wurtzite GaN [P63mc], interstitial F next to interstitial F, charge -1, spin 1/2, about Cs symmetry, nucleus: Ga with 4 N at 1.90 to 1.97 Å, 1.9 Å from the atom with the most spin, mean of 2 alike by hybrid DFT (HSE06) (remark: the isotropic part lacks core polarization) => principal value of A(⁶⁹Ga) closest to zero -87.7 MHz, gallium-69 hyperfine parameter along the principal axis of second-strongest coupling -88.8 MHz, ⁶⁹Ga principal hyperfine coupling constant (largest in magnitude) -93.9 MHz